Simulation summary

Crystal & Space group & System & Functional & Remark & Result \\
\hline
perovskite-type BaTiO$_{3}$ with 2 Ga on the Ti sublattice and 1 vacancy on the O sublattice per 8 formula units & - & lowest-energy configuration found, zero stress, space group P4mm, pseudocubic axes with a ≤ b ≤ c & DFT-LDA & the same calculation in r2SCAN+rVV10 missed its lab check; the cell is polar, so this may be a frozen ferroelectric's response & soft-mode frequency along a 99 cm-1; soft-mode frequency along b 99 cm-1; soft-mode frequency along c 162 cm-1; soft-mode share of the ionic permittivity along a 0.75; soft-mode share of the ionic permittivity along b 0.75; soft-mode share of the ionic permittivity along c 0.17 \\
α-cristobalite SiO2(101) with 4.9 single silanols per nm² & - & etch step (*O)SnF3 + HF(g) + H2O(g) → *OH + H2O(g) + SnF4(g) (HF breaking the last Sn-O back bond, with H2O as the proton's relay; once the site has reacted with 2 HF; Sn in place of the reacting Si atom; the site also has a dative bond to *OH), 1.63 nm² cell & rev-vdW-DF2//r2SCAN+rVV10 & not checked against measurements; other bonds change too & reaction energy (from the separated reactants to the separated products) 0.89 eV; reaction energy (from the separated reactants to the adsorbed products, before desorption) -1.10 eV \\
β-ZrF$_{4}$(100) surface & - & reaction Zr* + F* + NH3(g) → Zr(NH2)* + HF(g) at a top Zr atom (originally bonded to 6 F), 1.54 nm² slab cell & r2SCAN+rVV10 & not checked against measurements & reaction energy of the ligand's uptake 0.89 eV \\
(0001) hcp Ru/(110) bcc Mo heterojunction & - & energetically best of 3 small realizations, bottom/top, coincidence cell of 15:14 surface cells, strained by ≤ 1.4%, close-packed directions 11° apart, ≈25% of atoms swapped at random between the two planes in contact & RPBE & the same calculation in r2SCAN missed its lab check; the mixing is imposed, and needn't be stable & work of adhesion (between the lower Ru and the upper Mo, including the energy of unmixing) 4.22 J/m² \\
otherwise H-passivated Si(110) surface & - & reaction SiCl4(g) → SiCl3* + Cl* (dissociative adsorption) at two top atoms that surface each other across a trough (bare Si and bare Si), in-plane supercell area 1.25 nm² & RPBE//r2SCAN+rVV10 & r2SCAN+rVV10 missed its lab check on barriers & activation barrier (from the adsorbed state) 0.74 eV; transition-state energy (relative to the separated reactants) 0.94 eV; reverse barrier 2.19 eV; overall barrier (largest rise from any state to a later one) 0.94 eV \\
gas-phase dissociation MoOCl(NEt2) → MoOCl + NEt2 & - & - & PBE0-D3(BJ)//ωB97X-D3(BJ) & not checked against measurements; a ground state's spin is unsure & bond dissociation energy at 0 K 3.30 eV \\
O_i at the asymmetric Σ17 61.9° (1 $\bar{5}$ 5)/($\bar{7}$ $\bar{1}$ 1) GB in fluorite CoSi$_{2}$ & - & MLIP stability rank 3/77 (rank 1 most stable), solute coverage 0.99 atoms/nm² & RPBE & not checked against measurements; may depend on the cell's size & segregation energy from its most stable site in bulk CoSi2 (negative if bound) -1.37 eV \\
Ni(CH$_{3}$N(CH$_{3}$)CH$_{2}$C(CH$_{3}$)O)(dmap) + H$_{2}$ product channel of the gas-phase Ni(dmap)2 + H reaction & - & dmap: 1-dimethylamino-2-propoxide & PW6B95-D3(BJ)//ωB97X-D3(BJ) & the same calculation in ωB97M-V missed its lab check on activation energies & activation enthalpy at 298 K (from separated reactants, doublet path) -7.1 kJ/mol \\
Al-doped rutile TiO$_{2}$ with 2 Al replacing Ti and 1 O vacancy per 8 formula units & - & most stable configuration found, (101)-oriented film, +1% in-plane biaxial strain, P1 symmetry, axes of the ideal rutile cell & r2SCAN+rVV10 & not checked against measurements & lattice constant a 4.560 Å; lattice constant b 4.580 Å; lattice constant c 2.947 Å; volume per formula unit 30.76 Å³; largest deviation of a cell angle from 90° 1.8 degrees \\
Se-site Ag in free-standing 2H-WSe$_{2}$ single layer & - & - & HSE06 hybrid DFT & not checked against measurements & formation energy when neutral (from fcc Ag and solid Se) 3.45 eV \\
amorphous In-Ga-Zn oxide (In:Ga:Zn = 5:1:3) & - & In atom (bonded to 5 O; to 6 O without the defect; 2.32 Å from the defect) at an O vacancy holding one H (charge +1; as H on metal; the missing O was bonded to 3 In and 1 Zn; nearest metals Zn at 1.8 Å, In at 2.2 Å, In at 2.3 Å, In at 2.5 Å and In at 3.6 Å) & HSE06 on r2SCAN geometries & such values missed their lab check, which had only other elements; a learned potential made the glass & quadrupole coupling C_Q of ¹¹⁵In -217 MHz \\
gas-phase dissociative ionization e⁻ + CH2tBu → tBu⁺ + CH2 + 2 e⁻ & - & parent molecule: neopentyl radical & B2GP-PLYP-D3(BJ)//ωB97X-D3(BJ) & not checked against measurements & thermochemical threshold energy at 0 K 10.68 eV \\
gas-phase reaction InMe3(py) → InMe3 + pyridine & - & py: pyridine & ωB97M-V//PBE0-D3(BJ) & this method missed its lab check & bond dissociation enthalpy at 298 K 71.4 kJ/mol; Gibbs energy of reaction at 298 K and 1 bar 25 kJ/mol; Gibbs energy of reaction at 500 K and 1 bar -7 kJ/mol; Gibbs energy of reaction at 700 K and 1 bar -39 kJ/mol \\
aqueous cleavage of the Ti-N bond of Ti(OH)3-NHTi(OH)3 (a cluster model of the oxidised surface of a nitride of Ti) by NH2OH (by its O) & - & 3 additional explicit H₂O, etchant at 1 mol L⁻¹, path starting with binding of the new group at the metal center & ωB97M-V/SMD//B3LYP-D4 & this method missed its lab check; includes the metal's uptake of water; the metal may hold too few waters; forms with a further bridge, which can be much lower, were left out & Gibbs energy of the reactant complex relative to the separated reactants (25 °C) -11.6 kJ/mol; Gibbs energy of the first intermediate relative to the separated reactants (with the bond whole and a new group other than water on the metal, 25 °C) -0.6 kJ/mol; Gibbs energy of the second intermediate relative to the separated reactants (with the bond whole and a new group other than water on the metal, 25 °C) -36.2 kJ/mol; Gibbs energy of the product complex relative to the separated reactants (25 °C) -99.8 kJ/mol \\
V_O near the a-HfO$_{2}$/a-InGaZnO$_{4}$ interface & - & 2.0 Å into the amorphous InGaZnO4 from interface 2, total charge +1, reaction: H in the O vacancy → the vacancy + H on a nearby anion & HISS + transition-state theory with a kT/h prefactor & one path at one site in one model; the reactants have a lower arrangement; not checked against measurements & log10 of the zero-point-corrected forward rate per second (at 125 °C) -3.2; log10 of the zero-point-corrected forward rate per second (at 400 °C) 3.6 \\
F-for-O substitution in amorphous Ga-Zn oxide with 1 Ga to every 1 Zn & - & O site, original bond lengths 1.89 Å (Ga) and 1.94, 1.97, 2.05 Å (Zn) & DD-PBE0 & a learned potential made the glass; not checked against measurements; one site in one model; includes a lasting rearrangement of the glass & reaction energy of filling the O vacancy (negative if favourable) (from ½F2, charge 0 when empty and +1 when filled, Fermi level at the conduction band minimum) -3.16 eV; reaction energy of filling the O vacancy (negative if favourable) (from ½F2, charge +2 when empty and +1 when filled, Fermi level at the conduction band minimum) -6.09 eV \\
the aqueous cleavage of the Ge-H bond of Ge(GeH3)2(OH)-H (a cluster model of germanium) by F⁻ & - & 3 further explicit waters, etchant at 1 mol/L, an alternative to the lowest path found, associative path & ωB97M-V/C-PCM//B3LYP-D4 & this method missed its lab check; rough, as a constrained structure stands in for a saddle; ωB97M-V's barriers for Ge and SiGe are far above those from measured etch rates & Gibbs energy barrier at 25 °C (largest rise from the reactants or any minimum reached first) 137.5 kJ/mol \\
O vacancy with added H near the interface of SiO2 on the polar faces of GaN & - & GaN(0001)/a-SiO$_{2}$, Ga face, interface 1, distance 0.7 Å into a-SiO$_{2}$ & r2SCAN meta-GGA & one site in one model; includes a wider rearrangement of the stack; not checked against measurements & binding energy (positive if bound) relative to interstitial H 3.9 Å into the amorphous SiO2 (Fermi level at the CBM of GaN) 0.86 eV \\
β-Ga2O3 & C2/m & vacancy on O's site, fourfold O site, charge +2, no free-carrier scattering, 1e20 defects/cm³ & r2SCAN + T-matrix and Boltzmann transport & this method missed its lab check on dopants that give free carriers; the defect's scattering is probably a little low; the longest shear waves are probably too slow; a lower structure may have been missed; this charge state may not be the stable one & mean phonon-defect scattering rate (1 THz) 0.60 ns⁻¹ \\
elementary step CH$_{3}$CCH* + * → CH$_{2}$CCH* + H* on NiSi$_{2}$(111) with Si termination & - & - & r2SCAN+rVV10//rev-vdW-DF2 & not checked against measurements & reaction energy (each species adsorbed separately) 0.24 eV \\
Ge-doped InGaZnO$_{4}$ (R3m, 11.1% of Zn sites substituted, 1.4×10²¹ cm⁻³) & - & crystalline, Ga and Zn in distinct layers, ordered neutral dopants, lattice constants fixed at pristine r2SCAN values, SOC neglected & HSE06 on r2SCAN geometries & not checked against measurements & Fermi level above the conduction band edge (undoped host with as many electrons in rigid bands) 1.896 eV; density of states at the Fermi level (undoped host with as many electrons in rigid bands) 3e+21 per eV per cm³ \\
an isolated pair of neutral H and Rb atoms & - & lowest electronic state found, relative to the separate atoms & scalar-relativistic r2SCAN & not checked against measurements & interaction energy (2 Å apart) -1.471 eV \\
a free-standing (011) film of 7 cation layers cut from non-polar orthorhombic (Pbcn) Hf0.5Zr0.5O2 & - & indexed on a 4.9 × 5.7 × 5.2 Å cell, Hf and Zr in alternate planes, bare & LDA on r2SCAN+rVV10 geometries & not checked against measurements & surface energy (mean of both faces) 1.76 J/m²; energy relative to the bulk monoclinic (P21/c) phase 794.2 meV per cation; energy of the crystal that it was cut from relative to the bulk monoclinic (P21/c) phase 194.4 meV per cation; magnitude of the difference between its faces' vacuum levels 0.24 eV \\
Al$_{0.75}$Sc$_{0.25}$N (wurtzite), Si content 6.25% of cation sites, compensating cation vacancies 2.08% of cation sites & - & (0001)-oriented film at -1% biaxial strain, single Al$_{32}$Sc$_{12}$Si$_{3}$N$_{48}$ special quasirandom structure, monodomain & DFT (PBEsol) & not checked against measurements & piezoelectric constant e33 2.04 C/m²; piezoelectric constant e31 -0.64 C/m²; piezoelectric constant e15 -0.37 C/m²; piezoelectric constant e31,f of a clamped film -1.65 C/m² \\